Formula & Symmetry & System & Theory & Remark & Result \\
\hline
Li$_{2}$Sc$_{2}$Ti$_{3}$RuO$_{12}$ & P1 & - & SevenNet-l3i5 (machine-learned potential) & doubtful: the cell and its end members may not have kept one structure & ΔE$_{mix}$ vs. Pmc21 LiScTi$_{2}$O$_{6}$ and Pmc21 LiScRu$_{2}$O$_{6}$ 14.49 meV atom⁻¹ \\
rh-In$_{2}$O$_{3}$ & - & Au-for-In substitution (AuIn), with 6.25% gold & DFT (PBEsol) & doubtful: the k-mesh, or the interpolation on it, may be too coarse & cell spin magnetic moment 1.926 Bohr magnetons; largest atomic spin magnetic moment 0.795 Bohr magnetons \\
Lu2Te3 & R-3 & (11-20) surface, 14.6 Å film & HISS & - & calculated bandgap 2.04 eV \\
Ba$_{2}$LaRhO$_{6}$(1 1 0) surface & Fm$\bar{3}$m & 9.0 Å thin film & DFT (PBEsol) & - & E$_{vac}$ − E$_{F}$ 4.15 eV \\
Pt$_{2}$NiCu$_{3}$(1 0 0) surface & C2/m & 11.7 Å thin film & r2SCAN+rVV10 & - & E$_{surf}$ 2.44 J m⁻² \\
RbNaO & P4/nmm & (100) surface, 4.0 Å film & HLE17 & - & calculated bandgap 1.31 eV \\
Pt$_{4}$NiAg(1 0 1) surface & P4/mmm & 10.7 Å thin film & r2SCAN meta-GGA & - & E$_{surf}$ 1.80 J m⁻² \\
Hf$_{6}$NiSe$_{2}$(10$\bar{1}$0) surface & P$\bar{6}$2m & 6.3 Å thin film & DFT (PBEsol) & - & E$_{vac}$ − E$_{F}$ 3.84 eV \\
P2Se & P21/m & I substituting for Se, 1 in 8 & HSE06+D3(BJ) & doubtful: it includes the strain energy of another functional's geometry & substitution energy 0.82 eV \\
MgAuZn$_{2}$(1 0 0) surface & I$\bar{4}$m2 & 8.1 Å thin film & AM05 & - & E$_{surf}$ 1.35 J m⁻² \\
Ge$_{2}$O$_{3}$ & R$\bar{3}$ & isolated sheet, 2-layer-thick film & mBEEF & - & E$_{vac}$ − E$_{VBM}$ 6.24 eV \\
Ru$_{2}$CuAl$_{3}$(0 0 1) surface & Pmma & 12.6 Å thin film & r2SCAN+SOC & - & E$_{vac}$ − E$_{F}$ 4.82 eV \\
TaRuCoGa & F-43m & (110) surface, 6.4 Å film & HSE06 hybrid DFT & - & density of states within about 0.2 eV of the Fermi energy 0.236 states/eV per atom; degree of spin polarisation around E$_{F}$ 12.81 %; largest atomic spin magnetic moment 1.633 Bohr magnetons \\
Na$_{2}$Nb$_{2}$Se$_{3}$S & P3m1 & neutral missing Na atom (VNa) (next to 3 S and 3 Se), 32-atom simulation cell & AM05 & - & calculated maximum bandgap in the neighbourhood of the Fermi energy 0.548 eV; calculated HOMO-LUMO energy gap ΔE$_{HL}$ 0.000 eV \\
Sc$_{2}$CrIr$_{5}$B$_{2}$ & P4/mbm & vanadium-for-Cr substitution, 1/4 substitution & DFT (PBEsol) & - & density of states within about 0.4 eV of the Fermi energy 0.489 states/eV per atom; degree of spin polarisation around E$_{F}$ 46.79 %; largest atomic spin magnetic moment 2.539 Bohr magnetons \\
ThOs2 & Fd-3m & Y substituting for Th, 12.5% Y & r2SCAN meta-GGA & - & lattice parameter along the a axis 7.679 Å; average nearest-neighbor distance at the 16-coordinate dopant site 3.194 Å; change in average atomic volume -0.583 % \\
Ba$_{4}$Ru$_{3}$O$_{10}$ & Cmce & In-for-Ru substitution (InRu) (site 1 of 2), 1/6 substitution & r2SCAN meta-GGA & - & substitution energy -0.71 eV \\
MgCu$_{2}$In & P6$_{3}$/mmc & - & HSE06 hybrid DFT & - & density of states within about 0.4 eV of the Fermi energy 0.250 states/eV per atom \\
Ge$_{5}$Si(1 1 0) surface & C2/m & H-capped slab of thickness 7.6 Å & mBEEF & doubtful: it includes the strain energy of another functional's geometry & surface energy γ relative to the bulk crystal and gas-phase H$_{2}$ 0.250 J m⁻² \\
La$_{2}$PbI$_{2}$ & P$\bar{3}$m1 & isolated sheet, 1L & DFT-LDA & - & E$_{vac}$ − E$_{VBM}$ 4.69 eV \\
SrScAgSSe2 & Cmcm & - & r2SCAN meta-GGA & - & m$_{h}$* (harmonic average over directions) 0.448 m_e; isotropic shear modulus μ (Hill approximation) 30.22 GPa; VRH-averaged elastic modulus E 77.02 GPa; Poisson's ratio (Hill) 0.274; polycrystalline longitudinal sound velocity 4.342 km s⁻¹; polycrystalline shear wave velocity 2.421 km s⁻¹ \\
W$_{2}$Mo & - & (101) slab, roughly 12 Å in thickness, corresponding to a {310} face of the cubic parent & optB86b-vdW & - & density of states within about 0.2 eV of the Fermi energy 0.772 states/eV per atom \\
EuHBr & P4/nmm & Se substituting for Br, 1 in 8 & DFT (PBEsol) & - & lattice parameter along the a axis 4.057 Å; c 6.958 Å; average nearest-neighbor distance at the 9-coordinate dopant site 3.069 Å; change in average atomic volume -1.414 % \\
PdAgZn2 & Fm-3m & Pt substituting for Pd, 1 in 8 & SOGGA & - & density of states within about 0.4 eV of the Fermi energy 0.314 states/eV per atom \\
Zr$_{2}$MnRh & - & (110) slab, slab thickness of about 11 Å & HSE06 hybrid DFT & - & calculated bandgap 0.00 eV \\
Ca4N2BrI & R-3m & (11-20) surface, 7.4 Å film & rev-vdW-DF2 & - & calculated bandgap 1.18 eV \\
LiSnBr$_{3}$ & P2$_{1}$/m & - & PET-OMat-S (machine-learned potential) & - & formation energy per atom -1.22 eV/atom \\
Nb2W5Mo5 & C2/m & Re substituting for W (next to 3 Mo, 2 Nb and 3 W), 20% Re & r2SCAN meta-GGA & - & lattice parameter along the a axis 9.527 Å; b-axis lattice constant 4.487 Å; c 9.515 Å; average nearest-neighbor distance at the 8-coordinate dopant site 2.739 Å; change in average atomic volume -0.599 % \\
Y8PSe4S3 & R-3m & neutral C interstitial, 32-atom cell & HSEsol & - & density of states within about 0.4 eV of the Fermi energy 0.303 states/eV per atom \\
Zr$_{6}$Cu$_{2}$PN & C2/m & - & DFT (PBEsol) & - & volume per atom 17.5 Å³ per atom \\
orthorhombic AgCNS & - & W-for-Ag substitution (WAg), 1/8 substitution & DFT (PBEsol) & doubtful & cell spin magnetic moment 1 Bohr magnetons \\
InAlPSb & Pmc21 & Ge substituting for Sb, 1 in 8 & PET-MAD-S 1.6 (machine-learned potential) & - & substitution energy 0.60 eV \\